crystal	case	method	remark	A_iso(¹⁷O) [MHz]	¹⁷O hyperfine tensor eigenvalue closest to zero [MHz]	principal value of A(¹⁷O) with the second-largest magnitude [MHz]	¹⁷O HFC tensor principal value of greatest magnitude [MHz]
amorphous In-Ga oxide (In:Ga = 1:2)	O atom (neighbours Ga at 1.86 Å (which has 3 O), Ga at 1.87 Å (4 O), Ga at 2.33 Å (5 O); 3.0 Å from the defect) at an O vacancy with one H 3.7 Å away (charge 0; as H on metal; the missing O was bonded to 3 Ga; the metals nearest to the vacant site are Ga at 1.7 Å, In at 2.2 Å, In at 2.3 Å, In at 3.0 Å and Ga at 3.4 Å)	LAK on r2SCAN geometries	not checked against measurements; a learned potential made the glass; this form is never the stable one in HSE06	-20.8	-13.3	-13.6	-35.7